Simulation summary

α-quartz SiO<sub>2</sub>, pair made of C incorporated on the Si sublattice and the Li interstitial (C<sub>Si</sub>–Li<sub>i</sub>), charge state -1, C1 symmetry / RPBE at r2SCAN's lattice / average distance between the defect C atom and 2 neighboring O atoms: 1.355 Å
bixbyite In<sub>2</sub>O<sub>3</sub>, pair made of C incorporated on the O sublattice and Zn incorporated on the In sublattice (C<sub>O</sub>–Zn<sub>In</sub>), charge state +3, C1 symmetry / RPBE at r2SCAN's lattice / average distance between the defect C atom and 2 neighboring O atoms: 1.291 Å
monoclinic HfO2 [P21/c], C on O's site next to Ta on Hf's site, charge +3, at a 3-fold site of O, C1 symmetry / HSE06 at r2SCAN's lattice (remark: the structure may be metastable in r2SCAN) / average distance between the defect C atom and 2 neighboring O atoms: 1.493 Å
sapphire (Al<sub>2</sub>O<sub>3</sub>), pair made of C incorporated on the Al sublattice and C incorporated on the O sublattice (C<sub>Al</sub>–C<sub>O</sub>), charge state +3, C1 symmetry / r2SCAN (remark: the structure may be metastable in r2SCAN) / avg. C–O separation (2 O neighbours, C of the defect nearer to its closest O): 1.397 Å / mean C–O distance over 2 neighbors of the defect C with the longer nearest-O distance: 1.493 Å / net spin magnetic moment: 0 μ_B